DFT results

* Bi3AlS6 (R3m): rVV10 harmonic mean of the directional hole effective masses 0.550 mₑ
* BaAs2Sb (C2/m): DFT-r2SCAN harmonic mean of the directional hole effective masses 0.872 mₑ, shear modulus (VRH average) 17.55 GPa, E_Hill 45.11 GPa, Poisson's ratio νH in the Hill approximation 0.285, isotropic aggregate VP 3.268 km s⁻¹